Computed values

compound	symmetry	method	remark	average distance from Ba to its 4 nearest neighbors [Å]
orthorhombic BiBaO2I	Cmcm	HSE06	doubtful: two programs disagree under PBEsol	2.665
orthorhombic Cu4CaBaSi4N2	Cmmm	r²SCAN	-	2.805
Cs4Ba3SrAs2Sb2	Fmm2	r²SCAN	-	3.378